Simulation summary

[DFT-r2SCAN] In2Mg2Ca2N (I41/amd): In 5s orbital occupancy per atom = 1.4, centre of gravity of the occupied In 5s states with respect to the Fermi energy = -5.57 eV, In 5p orbital occupancy per atom = 3.1, centre of gravity of the occupied In 5p states with respect to the Fermi energy = -2.22 eV, N 2p orbital occupancy per atom = 4.9, centre of gravity of the occupied N 2p states with respect to the Fermi energy = -2.80 eV
[r2SCAN+rVV10 shifted to the HSE06 gap] C24H22N8O8Zn (P-1): 589 nm refractive index along an indicatrix axis inclined at 23° to a = 1.58, principal index of refraction at λ = 589 nm with vibration direction 41° from c = 1.98, principal refractive index at 589 nm (40° from b) = 2.34
[DFT-r2SCAN] InNi5Te (P4/mmm): imaginary part of the dielectric constant due to interband transitions at 0.5 eV = 82, imaginary part of the dielectric constant due to interband transitions at 0.75 eV = 70, imaginary part of the dielectric constant due to interband transitions at 1 eV = 68, imaginary part of the dielectric constant due to interband transitions at 1.25 eV = 41, imaginary part of the dielectric constant due to interband transitions at 1.5 eV = 27, imaginary part of the dielectric constant due to interband transitions at 2 eV = 15
[DFT-r2SCAN] PbCdNa2 (F-43m): elastic tensor component C11 = 39.6 GPa, elastic tensor component C12 = 22.4 GPa, elastic tensor component C44 = 23.6 GPa
[DFT-r2SCAN] GaCoNbLi (F-43m): Nb 4d orbital occupancy per atom = 4.4, centre of gravity of the occupied Nb 4d states with respect to the top of the valence band = -2.19 eV, Co 3d orbital occupancy per atom = 7.9, centre of gravity of the occupied Co 3d states with respect to the top of the valence band = -1.76 eV, Ga 4s orbital occupancy per atom = 1.1, centre of gravity of the occupied Ga 4s states with respect to the top of the valence band = -7.13 eV
[DFT-r2SCAN] Np3PbK4O12 (Im-3m): shear modulus = 45.9 GPa, Young's modulus E = 120 GPa, transverse contraction ratio = 0.31, crystal density = 6.49 g cm⁻³, incompressibility K = 104 GPa, elastic anisotropy (universal index) = 1.7
[DFT-r2SCAN] Zn11RuLa (C2/m): elastic tensor component C46 = -2.3 GPa
[DFT-r2SCAN] LN (LiNbO3) (C2/m): mean Li Bader volume = 3.4 Å3, mean Nb Bader volume = 9.1 Å3, mean O Bader volume = 16.0 Å3
[DFT-r2SCAN] Al2VNb (I4/mmm): imaginary part of the dielectric constant due to interband transitions at 0.5 eV = 79, imaginary part of the dielectric constant due to interband transitions at 0.75 eV = 61, imaginary part of the dielectric constant due to interband transitions at 1 eV = 46, imaginary part of the dielectric constant due to interband transitions at 1.25 eV = 36, imaginary part of the dielectric constant due to interband transitions at 1.5 eV = 29, imaginary part of the dielectric constant due to interband transitions at 2 eV = 16
[r2SCAN+rVV10] potassium hexachlorotechnetate (K2TcCl6) (Fm-3m): principal EFG component Vzz at the K site = 0.00 ×10²¹ V/m², principal EFG component Vzz at the Tc site = -0.015 ×10²¹ V/m², asymmetry parameter of the electric field gradient at Tc = 0.00, magnitude of the Tc quadrupole coupling constant = 0.046 MHz, highest zero-field quadrupole resonance frequency of the Tc nuclei = 0.008 MHz, principal EFG component Vzz at the Cl site = 13.7 ×10²¹ V/m²
[r2SCAN+rVV10] C10H12MnO4P (P-1): mean atomic volume = 9.8 Å^3/atom
[DFT-r2SCAN] Sc2Y2Si2C (I4/mmm): principal EFG component Vzz at the Y site = -9.18 ×10²¹ V/m², asymmetry parameter of the electric field gradient at Y = 0.00, principal EFG component Vzz at the Sc site = -11.7 ×10²¹ V/m², asymmetry parameter of the electric field gradient at Sc = 0.01, magnitude of the Sc quadrupole coupling constant = 62.2 MHz, highest zero-field quadrupole resonance frequency of the Sc nuclei = 13.3 MHz
[DFT-r2SCAN] AuRh4La2As3 (P-4m2): imaginary part of the dielectric constant due to interband transitions at 0.5 eV = 48, imaginary part of the dielectric constant due to interband transitions at 0.75 eV = 38, imaginary part of the dielectric constant due to interband transitions at 1 eV = 36, imaginary part of the dielectric constant due to interband transitions at 1.25 eV = 26, imaginary part of the dielectric constant due to interband transitions at 1.5 eV = 19, imaginary part of the dielectric constant due to interband transitions at 2 eV = 17
[DFT-r2SCAN] Sn3Mg5K2 (I4/mmm): elastic tensor component C11 = 51.5 GPa, elastic tensor component C12 = -0.1 GPa, elastic tensor component C13 = 22.4 GPa, elastic tensor component C33 = 31.8 GPa, elastic tensor component C44 = 11.8 GPa, elastic tensor component C66 = 12.8 GPa
[r2SCAN+rVV10] PuY2Cs2S6 (C2/m): average electron effective mass = 48.00 m₀
[r2SCAN+rVV10 shifted to the HSE06 gap] ThPoS (Pnma): refractive index along the a axis at 589 nm = 4.12, refractive index nb at 589 nm = 4.30, refractive index at 589 nm for light polarized along c = 4.17
[DFT-HSE06] Na2CrF4 (P21/c): maximum magnitude of the atomic-sphere moment μ(Cr) = 3.11 Bohr magnetons
[DFT-r2SCAN] RhGeSb (P21/c): mean atomic volume = 19.9 Å^3/atom
[DFT-r2SCAN] NaMoO6I (P21): calculated Eg (direct) = 2.84 eV, calculated fundamental gap including spin–orbit effects = 2.67 eV
[DFT-r2SCAN] RhGe (Pnma): CIELAB lightness = 76, CIELAB a* = -3, b* (CIELAB color) = 3, chroma C* = 4
[DFT-r2SCAN] Rh4Ce3Si4 (Immm): incompressibility K = 111 GPa
[DFT-r2SCAN] EuLiAsS3 (P21/c): shear modulus = 22.8 GPa, Young's modulus E = 56.8 GPa, transverse contraction ratio = 0.25, crystal density = 4.22 g cm⁻³, incompressibility K = 36.3 GPa, elastic anisotropy (universal index) = 0.44
[DFT-HSE06] HgCs4P2S8 (P-1): calculated bandgap energy = 3.30 eV
[DFT-r2SCAN] cesium metaborate (CsBO2) (R-3c): rate of change of the band gap with pressure = 151 meV/GPa, calculated volumetric deformation potential of the energy gap = -3.57 eV, incompressibility K = 23.6 GPa
[DFT-HSE06] AgSr2F8 (Immm): calculated Eg (direct) = 2.90 eV
[r2SCAN+U] Li2CrP2O7 (P21): average electron effective mass = 6.60 m₀
[DFT-r2SCAN] Rb3Fr2AtO6 (C2/m): mean atomic volume = 22.1 Å^3/atom
[r2SCAN + spin-orbit coupling] Cs2SnP2 (Ibam): hole-band spin splitting = 0.00 meV, linear-in-k valence-band spin-splitting parameter = 0.00 eV Å, CB spin splitting = 0.00 meV, spin-splitting strength α in the conduction band = 0.00 eV Å
[DFT-r2SCAN] ZnNi4Sb (C2/m): Ni 3d orbital occupancy per atom = 9.0, centre of gravity of the occupied Ni 3d states with respect to the Fermi energy = -1.77 eV, Zn 3d orbital occupancy per atom = 10, centre of gravity of the occupied Zn 3d states with respect to the Fermi energy = -7.63 eV, Sb 5s orbital occupancy per atom = 1.6, centre of gravity of the occupied Sb 5s states with respect to the Fermi energy = -11.23 eV
[r2SCAN+rVV10] C4S6 (P21/c): average electron effective mass = 2.20 m₀
[r2SCAN+rVV10] Bi2PdRhBa (P21/m): mean atoms-in-molecules (AIM) charge on Ba = 1.27 e, mean atoms-in-molecules (AIM) charge on Rh = -0.75 e, mean atoms-in-molecules (AIM) charge on Pd = -0.55 e, mean atoms-in-molecules (AIM) charge on Bi = 0.02 e
[DFT-r2SCAN] Rh3Si4 (Pnma): Rh 4d orbital occupancy per atom = 8.4, centre of gravity of the occupied Rh 4d states with respect to the Fermi energy = -3.85 eV, Si 3p orbital occupancy per atom = 2.6, centre of gravity of the occupied Si 3p states with respect to the Fermi energy = -4.80 eV